{"compound": "Ca2Y4Zn3", "space_group": "I4/mmm, tetragonal", "method": "r²SCAN", "volume [Å³/atom]": 28.0}
{"compound": "Tl2Cu2SiTe4", "space_group": "Ibam", "method": "r2SCAN+rVV10", "volume [Å³/atom]": 27.7}